Computed values

1. amorphous In-Ga-Zn oxide (In:Ga:Zn = 1:1:4), Ga atom (bonded to 4 O; 3.94 Å from the defect) at an O vacancy (charge +2; the missing O was bonded to 1 In, 1 Ga and 1 Zn; nearest metals In at 2.2 Å, Zn at 2.3 Å, Ga at 2.8 Å, Zn at 3.1 Å and Zn at 3.4 Å): r2SCAN (remark: not checked against measurements; a learned potential made the glass; without the cell's charged background, about 0.2 eV higher per unit of positive charge; with the core hole its sign may differ) initial-state Ga 1s binding energy relative to the average for gallium in the defect-free film 0.19 eV, initial-state ΔBE(Ga 1s) vs. the same atom without the defect 0.12 eV
2. MeOH adsorbed on amorphous SiO2 with 4.1 Si-CH3 per nm², coverage 0.69 per nm², intact: HSE06-D3//r2SCAN+rVV10 (remark: not checked against measurements; one small patch, and a learned potential made the glass) ΔE_ads (negative means binding) -0.45 eV
3. Mo(OH)(ads) + H(ads) → Mo(ads) + H2O(ads) on Si-terminated tetragonal MoSi2(112): harmonic transition-state theory on r2SCAN+rVV10//rev-vdW-DF2 (remark: the same calculation in rev-vdW-DF2 missed its lab check on barriers; the saddle is only one stage's, and another may be higher; DFT didn't follow the whole path) log10 of the forward reaction rate per site in s⁻¹ at unit coverages and 200 °C -6.3, log10 of the forward reaction rate per site in s⁻¹ at unit coverages and 300 °C -3.0, log10 of the forward reaction rate per site in s⁻¹ at unit coverages and 400 °C -0.6, log10 of the reverse rate coefficient in s⁻¹ per surface site at 300 °C, for unit coverages of the reacting species 12.5
4. surface reaction CCH2CH2C(ads) + O(ads) → CCH2CHC(ads) + OH(ads) on Ir(111): r2SCAN+rVV10//rev-vdW-DF2 (remark: not checked against measurements) Δ_rE for separately adsorbed species 0.45 eV